DFT results

r2SCAN+U+rVV10 gives FeNbO2F4 (P-3) a density of 4.07 g/cm3 and an energy above the convex hull of competing phases of 13 meV per atom. DFT (r2SCAN) gives Mo5Si2 (P-1) a density of 8.73 g/cm3, an energy above the convex hull of competing phases of 61 meV per atom, a cohesion energy of 5.64 eV/atom and a total density of states (TDOS) at EF of 0.46 per eV per atom. OFR2 predicts that Mn2Au (I4/mmm) has a density of 11.58 g/cm3 and a total density of states (TDOS) at EF of 0.30 per eV per atom. DFT (r2SCAN) predicts that Ga3O2N (Pnma) has a density of 5.41 g/cm3 and a cohesion energy of 4.51 eV/atom. DFT (r2SCAN) predicts that FeCoAl3 (R3m) has a density of 5.17 g/cm3, an energy above the convex hull of competing phases of 75 meV per atom, a cohesion energy of 4.32 eV/atom and a total density of states (TDOS) at EF of 0.26 per eV per atom. DFT (r2SCAN) predicts that Ga2IrO5 (C2/c) has a density of 8.57 g/cm3, an energy above the convex hull of competing phases of 77 meV per atom, a cohesion energy of 4.96 eV/atom and a total density of states (TDOS) at EF of 0.17 per eV per atom. r2SCAN+rVV10 predicts that CTeO5 (P-1) has a density of 3.60 g/cm3, an energy above the convex hull of competing phases of 57 meV per atom and a cohesion energy of 4.61 eV/atom. r2SCAN+rVV10 gives Au4Bi2S (I4/mmm) a density of 12.93 g/cm3, an energy above the convex hull of competing phases of 252 meV per atom, a cohesion energy of 3.20 eV/atom and a total density of states (TDOS) at EF of 0.30 per eV per atom. DFT (r2SCAN) gives ThFe2Ge2 (I4/mmm) a density of 9.21 g/cm3, an energy above the convex hull of competing phases of -7 meV per atom, a cohesion energy of 5.03 eV/atom and a total density of states (TDOS) at EF of 0.36 per eV per atom. r2SCAN+rVV10 gives Al2Se3 (Cmc21) (no spin) a density of 4.21 g/cm3 and a cohesion energy of 4.10 eV/atom. In the lab, Al2Se3 (phase not stated) shows a cohesive energy of 3.93 eV per atom (heats of formation). In the lab, Al2Se3 (α) shows a density of 3.91 g/cm³. r2SCAN+rVV10 predicts that NiIrTaTe2 (Pnma) has a density of 11.10 g/cm3, an energy above the convex hull of competing phases of 95 meV per atom, a cohesion energy of 5.57 eV/atom and a total density of states (TDOS) at EF of 0.47 per eV per atom. r2SCAN+U+rVV10 predicts that Li2MoP5O15 (P21/m) has a density of 2.88 g/cm3 and an energy above the convex hull of competing phases of 38 meV per atom. r2SCAN+rVV10 predicts that Mg2O(CN2) (P4/mmm) has a density of 2.28 g/cm3, an energy above the convex hull of competing phases of 217 meV per atom and a cohesion energy of 5.28 eV/atom. DFT (r2SCAN) gives Ti6MnGe (P21/m) a density of 5.28 g/cm3, an energy above the convex hull of competing phases of 43 meV per atom, a cohesion energy of 4.64 eV/atom and a total density of states (TDOS) at EF of 0.78 per eV per atom. DFT (r2SCAN) predicts that Ti4MnIn2Al (P4/mmm) has a density of 5.95 g/cm3, an energy above the convex hull of competing phases of 16 meV per atom, a cohesion energy of 4.09 eV/atom and a total density of states (TDOS) at EF of 0.29 per eV per atom. r2SCAN+rVV10 predicts that RuWO4 (P21212) has a density of 9.29 g/cm3 and a cohesion energy of 6.28 eV/atom. DFT (r2SCAN) gives Pt2WO5 (R-3m) a density of 8.74 g/cm3, an energy above the convex hull of competing phases of 248 meV per atom, a cohesion energy of 5.35 eV/atom and a total density of states (TDOS) at EF of 0.27 per eV per atom. DFT (r2SCAN) gives TiMo4Ga2 (Pmm2) a density of 8.95 g/cm3, an energy above the convex hull of competing phases of 1 meV per atom, a cohesion energy of 4.97 eV/atom and a total density of states (TDOS) at EF of 0.40 per eV per atom. DFT (r2SCAN) gives CrOsO4 (P21212) a density of 8.33 g/cm3 and a cohesion energy of 5.50 eV/atom. DFT (r2SCAN) predicts that HfRu5Cu2 (Pma2) has a density of 12.08 g/cm3, an energy above the convex hull of competing phases of 66 meV per atom, a cohesion energy of 5.85 eV/atom and a total density of states (TDOS) at EF of 0.58 per eV per atom. DFT (r2SCAN) predicts that FeGa2Al (P2/m) has a density of 5.98 g/cm3, an energy above the convex hull of competing phases of -5 meV per atom and a cohesion energy of 3.63 eV/atom. DFT (r2SCAN) gives GaP a density of 4.13 g/cm3, an energy above the convex hull of competing phases of -459 meV per atom and a cohesion energy of 3.64 eV/atom. Experiment gives it a density of 4.14 g/cm³ (zincblende, 300 K) and a cohesive energy of 174 kcal/mol (zincblende). r2SCAN+U predicts that Ti3SiO6 (P4/nmm) has a density of 3.11 g/cm3 and an energy above the convex hull of competing phases of 234 meV per atom. DFT (r2SCAN) gives HfMo2O5 (P-1) a density of 7.40 g/cm3, an energy above the convex hull of competing phases of 179 meV per atom and a cohesion energy of 6.41 eV/atom.